{"compound": "Sn replacing Al at the coincident-site interface formed by Al-terminated θ-CuAl2(001) and TiN(001)", "system": "solute at its lowest-energy site, one per 0.72 nm², with TiN strained 0.3% and 0.3% to fit a 1:4 surface-cell match at 0° rotation", "method": "r²SCAN", "remark": "an idealized interface, with no sites tried inside the TiN", "distance between the tin solute and its closest copper neighbor [Å]": 2.56, "distance between the tin solute and its closest aluminum neighbor [Å]": 2.71, "distance between the tin solute and its closest titanium neighbor [Å]": 2.80, "distance between the tin solute and its closest nitrogen neighbor [Å]": 2.91, "site volume of the Sn solute from Voronoi tessellation [Å^3]": 18.1}